DFT results

Task: estimate the DFT-r2SCAN result for Mg2Si5As8 (P-42m).
Answer: density 3.87 g/cm³ and cohesive energy 3.51 eV/atom

Task: estimate the DFT-r2SCAN result for hexagonal Li₂GeS₃ (P6₁).
Answer: density 2.49 g/cm³, energy above competing phases -20 meV/atom and cohesive energy 3.66 eV/atom

Q: What does r²SCAN+rVV10 give for orthorhombic lead selenide (PbSe₄) (P2₁2₁2₁)?
A: The density is 6.14 g/cm³, the energy above competing phases is 28 meV/atom and the cohesive energy is 3.02 eV/atom.

Q: What does r²SCAN+U give for high-pressure δ-V₂O₅?
A: The density is 4.23 g/cm³.
When V2O5 (shcherbinaite, Pmmn) is measured, the density is 3.36 g/cm³ (synthetic).

Task: estimate the r²SCAN+rVV10 result for tetragonal intermetallic GaAl₂ (P4/nmm).
Answer: density 4.20 g/cm³, energy above competing phases 53 meV/atom, cohesive energy 3.45 eV/atom and states at Fermi level 0.36 per eV per atom

Task: estimate the DFT-r2SCAN result for rhombohedral intermetallic CuBe₆ (R3̄).
Answer: density 3.31 g/cm³, cohesive energy 3.82 eV/atom and states at Fermi level 0.147 per eV per atom

Q: What does DFT-r2SCAN give for monoclinic Zr₄TiAlSi₂N (C2/m)?
A: The density is 5.62 g/cm³, the energy above competing phases is 28 meV/atom, the cohesive energy is 6.08 eV/atom and the states at Fermi level is 0.49 per eV per atom.

Q: What does r²SCAN+rVV10 give for W3Mo (Pm-3n)?
A: The density is 16.84 g/cm³, the energy above competing phases is 135 meV/atom, the cohesive energy is 7.67 eV/atom and the states at Fermi level is 0.34 per eV per atom.

Q: What does r²SCAN+U give for Mn3TiO8 (P-1)?
A: The density is 4.68 g/cm³ and the energy above competing phases is 14 meV/atom.

Q: What does DFT-r2SCAN give for Mg4FeS5 (R-3m)?
A: The density is 3.01 g/cm³, the energy above competing phases is 48 meV/atom and the cohesive energy is 4.03 eV/atom.

Task: estimate the DFT-r2SCAN result for rhombohedral ZnBeSiO₄ (R3).
Answer: density 3.78 g/cm³ and cohesive energy 5.68 eV/atom

Task: estimate the DFT-r2SCAN result for L21 Fe₂TaGa.
Answer: density 11.30 g/cm³, energy above competing phases 56 meV/atom, cohesive energy 5.18 eV/atom and states at Fermi level 0.40 per eV per atom